Computed values

* In6SnBi2 (Amm2): r2SCAN+rVV10 bandwidth of hyperbolic dispersion 0.00 eV, mean imaginary dielectric constant ε₂ due to interband transitions at wavelengths of 800 to 2500 nm 81
* YCu9Sn2 (P4/mbm): DFT-r2SCAN bandwidth of hyperbolic dispersion 0.00 eV, mean imaginary dielectric constant ε₂ due to interband transitions at wavelengths of 800 to 2500 nm 61
* La4ScZn5 (P4/mmm): DFT-r2SCAN bandwidth of hyperbolic dispersion 0.00 eV, mean imaginary dielectric constant ε₂ due to interband transitions at wavelengths of 800 to 2500 nm 40
* Zr4C2BiS (P-6m2): DFT-r2SCAN bandwidth of hyperbolic dispersion 0.00 eV, mean imaginary dielectric constant ε₂ due to interband transitions at wavelengths of 800 to 2500 nm 33